[Boltzmann equation in PET-MAD, on a structure that the potential relaxed and DFT didn't] Sn3Ba2O8 [R-3m, rhombohedral], temperature: 300: mean lattice thermal conductivity κL at 300 K (BTE, machine learning potential) = 8.24 W/(m·K), lattice thermal conductivity (LTC) along the highest-LTC direction, MLFF-based BTE, 300 K = 9.13 W/(m·K), lowest directional lattice thermal conductivity at 300 K from the Boltzmann transport equation with a machine-learning interatomic potential = 6.46 W/(m·K), ratio of largest to smallest principal lattice thermal conductivity at 300 K from the phonon Boltzmann equation with a machine-learnt potential = 1.41, orientation-averaged phonon thermal conductivity at 300 K excluding phonon-isotope scattering (BTE with MLIP force constants) = 8.32 W/(m·K), phonon ⟨Γ/ω⟩ at 300 K (MLIP, BTE) = 1.40 %
[HSE06] TiGe3O8 [Cmmm, orthorhombic]: theoretical lowest direct bandgap = 3.78 eV, theoretical density = 5.71 g/cc, formation energy ΔEcp relative to the most competing phases = 33 meV/atom
[HSE06] HfSnO4 [Pc]: lattice thermal conductivity (LTC) along the highest-LTC direction, HSE06-BTE, 300 K = 8.55 W/(m·K)
[r2SCAN+U] Cu6In5AlO12 [P-31m], temperature: 300, grain: 50: κph ∥ c (300 K, BTE, r2SCAN with Hubbard U) = 13.84 W/(m·K), r2SCAN+U lattice thermal conductivity at 300 K for a grain size of 50 nm, normalized to the bulk value = 39 %